First-principles data

orthorhombic YFe<sub>4</sub>Si<sub>2</sub> (yttrium iron silicide) in Pnnm, No. 58 by r2SCAN → smallest commensurate supercell area on MgO(001) with strain ≤ 2% 115 Å², strain ε at the optimal simple lattice match with MgO(001) 10.3 %